formula, symmetry, system, theory, remark, result
TiGeO4 (100) surface, "Cmmm, No. 65", 6.4 Å film, r²SCAN+rVV10, -, computed band gap Eg 3.25 eV
gamma′-Ni3Al (111) surface, -, 4.1 Å film, r2SCAN, doubtful: it includes the strain energy of another functional's geometry, surface energy σ 2.10 J/m^2
TaWSi4 (100) surface, "Cmmm, No. 65", 4.6 Å film, vdW-DF-C09, -, work function φ 4.42 eV
MoReS3Te, "P3m1, No. 156", "chlorine substituting for sulfur (site 3 of 3), 8.33% Cl", PBE+D3(BJ), -, "length of lattice vector a 3.206 Å; unit-cell edge length c 12.63 Å; ⟨dNN⟩ (dopant site, 3-fold coordination) 2.537 Å; relative change in volume per atom 1.350 %"